Simulation summary

BiSb3Te6 in Cm, No. 8, (100)-plane biaxial strain: +3% / PBE+D3(BJ) / volume per atom 32.1 Å^3/atom
N2NbTa in Ama2, No. 40 / PBE / volume per atom 10.9 Å^3/atom
S5Se3Sn4 in Cm, No. 8, uniaxial strain ∥ [010]: -1.5% / PET-OMAD-S+D3(BJ) (machine-learned potential) / volume per atom 21.9 Å^3/atom
Au4CoIn2Sn in Pmm2, No. 25 / PET-OMat-S (machine-learned potential) / volume per atom 20.4 Å^3/atom